First-principles data

Within r2SCAN+D3(BJ), MgCdHgSeTe2 (space group P1) is found to have a V/N of 31.8 Å³ per atom.

Within HISS, Ca2Pd2Cd (space group Immm) is found to have a V/N of 23.2 Å³ per atom.

Within r²SCAN, RbRuO3 (space group R-3m) is found to have a V/N of 15.2 Å³ per atom.

FeCu2Ga4 (space group I4/mmm) (-3% biaxial strain in the (100) plane) was studied in HSE06, where its V/N equals 13.5 Å³ per atom.